DFT results

AgSn in P2₁/m / HSE06 / lowest optical phonon at the zone centre (negative if imaginary) 31.60 cm⁻¹
TiAgNiAl in F-43m / BEEF-vdW / lowest optical phonon at the zone centre (negative if imaginary) 113.2 cm⁻¹
WTaMoRu in P4mm / SevenNet-l3i5 (machine-learned potential) / lowest optical phonon at the zone centre (negative if imaginary) 89.10 cm⁻¹
BaIrRhO₆ in P312, under uniaxial strain of -0.5% in the [0001] direction / SevenNet-0 (machine-learned potential) / lowest optical phonon at the zone centre (negative if imaginary) 82.40 cm⁻¹
hexagonal perovskite Ba₅Ta₄O₁₅ / PBEsol / lowest optical phonon at the zone centre (negative if imaginary) 64.75 cm⁻¹
MoMn₅ in C2/m / PET-OMat-S (machine-learned potential) / lowest optical phonon at the zone centre (negative if imaginary) 123.6 cm⁻¹
HfSeH2 in R3m, -2.25% biaxial strain in the (0001) plane, other dimensions held / MACE-MPA-0 (machine-learned potential) / lowest optical phonon at the zone centre (negative if imaginary) 156.1 cm⁻¹
CdHgZn₂S₄ in P4̄2m, [110], [001] shear strain component = +3.6% / Stillinger-Weber (force field) / lowest optical phonon at the zone centre (negative if imaginary) 98.78 cm⁻¹